Simulation summary

| crystal | space group | case | theory | remark | result |
|---|---|---|---|---|---|
| silver orthoarsenate | P4̄3n | CB electrons | r2SCAN with spin–orbit coupling | The undoped crystal's own electrons and holes change the coefficient by 10 μV/K or more up to 10¹⁹ per cm³ at 300 K, up to 10¹⁹ at 600 K and up to 10²⁰ at 900 K, and the second set's often at heavier doping and lower temperature too. Those values hang on the gap, and on giving electrons and holes the same relaxation time. r2SCAN usually makes a gap too narrow. HSE06 gives these bands a gap of 1.23 eV | thermopower at 900 K for a doping level of 1e+18 cm⁻³ -88 μV/K; thermopower at 900 K for a doping level of 1e+19 cm⁻³ -91 μV/K; thermopower at 900 K for a doping level of 1e+20 cm⁻³ -96 μV/K |
| Na₃AgS₂ | Ibam | CB electrons | r2SCAN with spin–orbit coupling | - | thermopower at 900 K for a doping level of 1e+18 cm⁻³ -527 μV/K; thermopower at 900 K for a doping level of 1e+19 cm⁻³ -330 μV/K; thermopower at 900 K for a doping level of 1e+20 cm⁻³ -151 μV/K |
| Ba₂ZnB₆O₁₂ | P1̄ | free holes | r2SCAN with spin–orbit coupling | - | thermopower at 900 K for a doping level of 1e+18 cm⁻³ 719 μV/K; thermopower at 900 K for a doping level of 1e+19 cm⁻³ 521 μV/K; thermopower at 900 K for a doping level of 1e+20 cm⁻³ 322 μV/K; thermopower at 900 K for a doping level of 1e+21 cm⁻³ 116 μV/K |
| Ca₄MgF₁₀ | I4/m | CB electrons | r2SCAN with spin–orbit coupling | - | thermopower at 900 K for a doping level of 1e+18 cm⁻³ -563 μV/K; thermopower at 900 K for a doping level of 1e+19 cm⁻³ -366 μV/K; thermopower at 900 K for a doping level of 1e+20 cm⁻³ -179 μV/K |
| Cd₂GeSiP₄ | I4̄ | free holes | r2SCAN with spin–orbit coupling | - | thermopower at 900 K for a doping level of 1e+18 cm⁻³ 709 μV/K; thermopower at 900 K for a doping level of 1e+19 cm⁻³ 512 μV/K; thermopower at 900 K for a doping level of 1e+20 cm⁻³ 321 μV/K; thermopower at 900 K for a doping level of 1e+21 cm⁻³ 155 μV/K |
| diindium tritelluride | I4₁md | free holes | r2SCAN with spin–orbit coupling | - | thermopower at 900 K for a doping level of 1e+18 cm⁻³ 606 μV/K; thermopower at 900 K for a doping level of 1e+19 cm⁻³ 412 μV/K; thermopower at 900 K for a doping level of 1e+20 cm⁻³ 232 μV/K; thermopower at 900 K for a doping level of 1e+21 cm⁻³ 95 μV/K |
| BaGa₂O₃S | Imm2 | CB electrons | r2SCAN with spin–orbit coupling | - | thermopower at 900 K for a doping level of 1e+18 cm⁻³ -508 μV/K; thermopower at 900 K for a doping level of 1e+19 cm⁻³ -312 μV/K; thermopower at 900 K for a doping level of 1e+20 cm⁻³ -137 μV/K |
| lanthanum aluminum germanide | I4₁md | free holes | r2SCAN with spin–orbit coupling | The undoped crystal's own electrons and holes change the coefficient by 10 μV/K or more up to 10²⁰ per cm³ at 300 K, up to 10²¹ at 600 K and up to 10²¹ at 900 K, and the second set's often at heavier doping and lower temperature too. Those values, of which some even have their sign reversed, hang on the overlap, and on giving electrons and holes the same relaxation time. r2SCAN can close a real gap. HSE06 gives these bands no gap | thermopower at 900 K for a doping level of 1e+18 cm⁻³ -2 μV/K; thermopower at 900 K for a doping level of 1e+19 cm⁻³ -1 μV/K; thermopower at 900 K for a doping level of 1e+20 cm⁻³ 9 μV/K; thermopower at 900 K for a doping level of 1e+21 cm⁻³ 60 μV/K |
| Aurivillius-phase barium bismuth niobate | - | CB electrons | r2SCAN with spin–orbit coupling | - | thermopower at 900 K for a doping level of 1e+18 cm⁻³ -656 μV/K; thermopower at 900 K for a doping level of 1e+19 cm⁻³ -458 μV/K; thermopower at 900 K for a doping level of 1e+20 cm⁻³ -266 μV/K; thermopower at 900 K for a doping level of 1e+21 cm⁻³ -108 μV/K |
| barium hexathiohypodiphosphate | P2₁/c | CB electrons | HSE06 with spin–orbit coupling | - | thermopower at 900 K for a doping level of 1e+18 cm⁻³ -753 μV/K; thermopower at 900 K for a doping level of 1e+19 cm⁻³ -555 μV/K; thermopower at 900 K for a doping level of 1e+20 cm⁻³ -356 μV/K; thermopower at 900 K for a doping level of 1e+21 cm⁻³ -160 μV/K |
| Sc2SeS2 | Immm | electrons | r2SCAN with spin–orbit coupling | - | thermopower at 900 K for a doping level of 1e+18 cm⁻³ -718 μV/K; thermopower at 900 K for a doping level of 1e+19 cm⁻³ -520 μV/K; thermopower at 900 K for a doping level of 1e+20 cm⁻³ -330 μV/K; thermopower at 900 K for a doping level of 1e+21 cm⁻³ -164 μV/K |
| Hf₂TiPd₄As₄ | Pm | CB electrons | HSE06 with spin–orbit coupling | - | thermopower at 900 K for a doping level of 1e+18 cm⁻³ 13 μV/K; thermopower at 900 K for a doping level of 1e+19 cm⁻³ 12 μV/K; thermopower at 900 K for a doping level of 1e+20 cm⁻³ 2 μV/K; thermopower at 900 K for a doping level of 1e+21 cm⁻³ -48 μV/K |
| SrAg₂MgF₆ | P2₁/c | free holes | HSE06 with spin–orbit coupling | The holes are so heavy that they may hop rather than move in bands, which the calculation assumes | thermopower at 900 K for a doping level of 1e+18 cm⁻³ 854 μV/K; thermopower at 900 K for a doping level of 1e+19 cm⁻³ 656 μV/K; thermopower at 900 K for a doping level of 1e+20 cm⁻³ 457 μV/K; thermopower at 900 K for a doping level of 1e+21 cm⁻³ 257 μV/K |
| CaPdP₂O₇ | Imma | CB electrons | r2SCAN with spin–orbit coupling | The undoped crystal's own electrons and holes change the coefficient by 10 μV/K or more up to 10¹⁹ per cm³ at 600 K and up to 10²⁰ at 900 K, and the second set's often at heavier doping and lower temperature too. Those values, of which some even have their sign reversed, hang on the gap, and on giving electrons and holes the same relaxation time. r2SCAN usually makes a gap too narrow. HSE06 gives these bands a gap of 2.38 eV | thermopower at 900 K for a doping level of 1e+18 cm⁻³ 424 μV/K; thermopower at 900 K for a doping level of 1e+19 cm⁻³ 329 μV/K; thermopower at 900 K for a doping level of 1e+20 cm⁻³ -286 μV/K; thermopower at 900 K for a doping level of 1e+21 cm⁻³ -166 μV/K |
| Bi3O5 | P-1 | holes | r2SCAN with spin–orbit coupling | The undoped crystal's own electrons and holes change the coefficient by 10 μV/K or more up to 10¹⁸ per cm³ at 900 K, and the second set's often at heavier doping and lower temperature too. Those values hang on the gap, and on giving electrons and holes the same relaxation time. r2SCAN usually makes a gap too narrow. HSE06 gives these bands a gap of 2.10 eV | thermopower at 900 K for a doping level of 1e+18 cm⁻³ 729 μV/K; thermopower at 900 K for a doping level of 1e+19 cm⁻³ 558 μV/K; thermopower at 900 K for a doping level of 1e+20 cm⁻³ 359 μV/K; thermopower at 900 K for a doping level of 1e+21 cm⁻³ 157 μV/K |
| Ba₃MgPtO₆ | R3̄c | free holes | r2SCAN with spin–orbit coupling | The holes are so heavy that they may hop rather than move in bands, which the calculation assumes | thermopower at 900 K for a doping level of 1e+18 cm⁻³ 796 μV/K; thermopower at 900 K for a doping level of 1e+19 cm⁻³ 598 μV/K; thermopower at 900 K for a doping level of 1e+20 cm⁻³ 399 μV/K; thermopower at 900 K for a doping level of 1e+21 cm⁻³ 198 μV/K |
| SrLa₂WO₇ | P2₁/c | CB electrons | HSE06 with spin–orbit coupling | The electrons are so heavy that they may hop rather than move in bands, which the calculation assumes | thermopower at 900 K for a doping level of 1e+18 cm⁻³ -812 μV/K; thermopower at 900 K for a doping level of 1e+19 cm⁻³ -614 μV/K; thermopower at 900 K for a doping level of 1e+20 cm⁻³ -415 μV/K; thermopower at 900 K for a doping level of 1e+21 cm⁻³ -218 μV/K |
| Ca₂BiO₂(AsO₄) | Cmc2₁ | CB electrons | HSE06 with spin–orbit coupling | - | thermopower at 900 K for a doping level of 1e+18 cm⁻³ -683 μV/K; thermopower at 900 K for a doping level of 1e+19 cm⁻³ -485 μV/K; thermopower at 900 K for a doping level of 1e+20 cm⁻³ -287 μV/K; thermopower at 900 K for a doping level of 1e+21 cm⁻³ -91 μV/K |
| Zr₄O₅N₂ | I4cm | free holes | r2SCAN with spin–orbit coupling | - | thermopower at 900 K for a doping level of 1e+18 cm⁻³ 757 μV/K; thermopower at 900 K for a doping level of 1e+19 cm⁻³ 559 μV/K; thermopower at 900 K for a doping level of 1e+20 cm⁻³ 360 μV/K; thermopower at 900 K for a doping level of 1e+21 cm⁻³ 157 μV/K |
| MgZnSe₂ | R3m | free holes | r2SCAN with spin–orbit coupling | - | thermopower at 900 K for a doping level of 1e+18 cm⁻³ 713 μV/K; thermopower at 900 K for a doping level of 1e+19 cm⁻³ 515 μV/K; thermopower at 900 K for a doping level of 1e+20 cm⁻³ 321 μV/K; thermopower at 900 K for a doping level of 1e+21 cm⁻³ 153 μV/K |
| KAsOF₄ | P2₁/c | CB electrons | r2SCAN with spin–orbit coupling | - | thermopower at 900 K for a doping level of 1e+18 cm⁻³ -611 μV/K; thermopower at 900 K for a doping level of 1e+19 cm⁻³ -414 μV/K; thermopower at 900 K for a doping level of 1e+20 cm⁻³ -221 μV/K; thermopower at 900 K for a doping level of 1e+21 cm⁻³ -66 μV/K |
| Sr4SbPO | I4mm | electrons | r2SCAN with spin–orbit coupling | - | thermopower at 900 K for a doping level of 1e+18 cm⁻³ -510 μV/K; thermopower at 900 K for a doping level of 1e+19 cm⁻³ -315 μV/K; thermopower at 900 K for a doping level of 1e+20 cm⁻³ -143 μV/K |
| Zn₃Al₂Te₆ | R3 | free holes | HSE06 with spin–orbit coupling | - | thermopower at 900 K for a doping level of 1e+18 cm⁻³ 646 μV/K; thermopower at 900 K for a doping level of 1e+19 cm⁻³ 448 μV/K; thermopower at 900 K for a doping level of 1e+20 cm⁻³ 253 μV/K; thermopower at 900 K for a doping level of 1e+21 cm⁻³ 88 μV/K |
| scandium sesquisulfide | C2/m | CB electrons | HSE06 with spin–orbit coupling | - | thermopower at 900 K for a doping level of 1e+18 cm⁻³ -656 μV/K; thermopower at 900 K for a doping level of 1e+19 cm⁻³ -458 μV/K; thermopower at 900 K for a doping level of 1e+20 cm⁻³ -264 μV/K; thermopower at 900 K for a doping level of 1e+21 cm⁻³ -96 μV/K |